Calculated properties

Within r²SCAN, M'-lutetium tantalate (+1.2% isotropic strain within the (100) plane) (remark: without LO-TO splitting) is found to have a highest zone-center phonon of 820 cm-1.

Within r²SCAN, BaPtZnIn (R3m, no. 160) is found to have a density of states within about 0.2 eV of the Fermi level of 0.433 states/eV per atom, a mean Fermi velocity of 5.201 10⁵ m/s, a Drude plasma energy (mean over directions) of 3.977 eV, a Drude plasma energy (in the basal plane) of 4.645 eV, a Drude plasma energy (along c) of 2.074 eV and a resistivity times mean free path, ρλ (mean over directions) of 24.90 10⁻¹⁶ Ω m².

Within HSE12s, CuAl5 (C2/m, no. 12) is found to have a density of states within about 0.2 eV of the Fermi level of 0.366 states/eV per atom.

Within HSE, Na2TlPSe4 (I-42m, no. 121) is found to have a calculated smallest direct gap of 2.819 eV.

MgGa2PbN4 (I-42m, no. 121) was studied in GGA-PBEsol, where its lowest optical phonon at the zone centre (negative if imaginary) equals 133.9 cm⁻¹, its mean lattice thermal conductivity at 300 K equals 47.48 W/(m K), its lattice thermal conductivity across the c axis at 300 K equals 48.66 W/(m K), its lattice thermal conductivity along the c axis at 300 K equals 45.13 W/(m K) and its mean lattice thermal conductivity at 300 K with a single isotope of each element equals 49.85 W/(m K).

ZnMoN2 (P6_3/mmc, no. 194) (-0.5% isotropic strain within the (0001) plane) was studied in HSE, where its calculated smallest direct gap equals 2.380 eV.

Within r2SCAN+D3(BJ), Sn2Pt2S6TeSe (Cm) is found to have a formation energy of -0.51 eV/atom.

Ba3SrAsSbBr2 (Pm, no. 6) was studied in HSE, where its energy of mixing from Sr4AsSbBr2 and Ba4AsSbBr2 in the P2/m structure equals 7.251 meV/atom.

Within EAM (force field), Cu2NiPt (P4/mmm, no. 123) is found to have an elastic constant C44 of 87.39 GPa, a Poisson's ratio (Hill average) of 0.352, a longitudinal speed of sound in a polycrystal of 4.376 km/s, a transverse speed of sound in a polycrystal of 2.088 km/s and an elastic Debye temperature of 308.1 K.

Within r²SCAN, TiGeO4 (I-4m2, no. 119) (-1.2% isotropic strain within the (110) plane) is found to have a lowest optical phonon at the zone centre (negative if imaginary) of 191.9 cm⁻¹, a mean electronic relative permittivity of 4.843 and a long-wavelength refractive index (mean over directions) of 2.201.

Within MN12-SX, GeSiO4 (Cmmm) (-0.8% biaxial strain in the (010) plane) is found to have a calculated band gap of 5.41 eV.

Ca6Bi3IBr2 (C2/m) was studied in GGA-PBEsol, where its hole mass (harmonic mean over directions) equals 0.309 m_e, its shear modulus (Hill average) equals 13.61 GPa, its Young's modulus (Hill average) equals 34.81 GPa, its Poisson's ratio (Hill average) equals 0.279 and its longitudinal speed of sound in a polycrystal equals 3.009 km/s.